According to DFT (r2SCAN), PdAu intermetallic in Pm-3m, no. 221 has an elastic tensor component C<sub>44</sub> of 84.76 GPa and a Poisson's ratio (Voigt–Reuss–Hill average) of 0.406.
According to PET-OMat-S (machine-learned potential), InBNP in P3m1 (at 4 GPa) has a mean atomic volume of 13.7 Å³ per atom.
At the DFT-PBEsol level, Ga<sub>3</sub>InAs<sub>3</sub>Sb in Amm2, no. 38 (sheared by +4.5% between the [010] and [100] axes) shows a strain-induced change in total energy of 3.650 meV/atom and a τ<sub>shear</sub> of 1.025 GPa.
According to DFT-PBEsol, Mn<sub>2</sub>Pd<sub>3</sub>Ag<sub>3</sub> intermetallic in I4mm, no. 107 has a calculated band gap of 0.00 eV.